crystal & symmetry & case & theory & remark & energy of formation [eV/atom] \\
\hline
tetragonal Au2KNaO2Rb4 & P4/mmm, no. 123 & superlattice period 1 + 1 & GGA-PBEsol & - & -0.67 \\
cubic ZrRu3C (zirconium ruthenium carbide) & Pm-3m, no. 221 & - & MS2 & doubtful: it includes the strain energy of another functional's geometry & -0.30 \\
monoclinic RuRhCoNi intermetallic & Pm, no. 6 & superlattice period 1 + 1 & PET-OMat-S (machine-learned potential) & - & 0.10 \\
HfSSe & - & two-dimensional (2D) nanosheet & rSCAN & doubtful: it includes the strain energy of another functional's geometry & -1.68 \\
SnGeTe2 & Cm & - & TPSS & doubtful: it includes the strain energy of another functional's geometry & -0.21 \\
orthorhombic AgAuO (silver gold oxide) & Cmme, no. 67 & - & AM05 & doubtful: it relaxed to a cell whose proportions differ from the given one's by over 8% & 0.04 \\
cubic Sr2ScReO6 (strontium scandium rhenium oxide) & Fm-3m, no. 225 & - & GGA-PBEsol & - & -2.76 \\
TaS2 (tantalum disulfide) & - & two-dimensional (2D) nanosheet & r2SCAN+D3(BJ) & - & -1.15 \\
cubic BaMnO6SrW & F-43m, no. 216 & superlattice period 1 + 1 & RPBE & doubtful: it includes the strain energy of another functional's geometry & -2.27 \\
PbSe (lead selenide) & - & two-dimensional (2D) nanosheet & LDA & - & -0.17 \\
orthorhombic As2SSc2SeZr & Pmm2, no. 25 & superlattice period 2 + 2 & MACE-MPA-0 (machine-learned potential) & - & -1.27 \\
monoclinic Cd3S2Se2Te2Zn3 & Pm, no. 6 & superlattice period 1 + 1 & GGA-PBE & - & -0.58 \\
In2GaAlAs4 & P-4m2 & - & GGA-PBE & doubtful: it includes the strain energy of another functional's geometry & -0.30 \\
monoclinic AlAsGaSb & Pm, no. 6 & superlattice period 2 + 2 & PET-OMat-S (machine-learned potential) & - & -0.24 \\
La4Sb2F4BrCl & Pmm2 & 2 + 2 superlattice & LDA & doubtful: it includes the strain energy of another functional's geometry & -2.79 \\
hexagonal Mn2CuCoGe2 (manganese copper cobalt germanide) & P-6m2, no. 187 & - & PET-OMat-S (machine-learned potential) & - & -0.10 \\